According to DFT (r2SCAN), YThFe4B4 in P4/mmm (treated as non-magnetic) has a calculated band gap Eg of 0.00 eV.
At the r2SCAN+rVV10 level, GaSiAsO5 in P1 shows a calculated band gap Eg of 4.14 eV.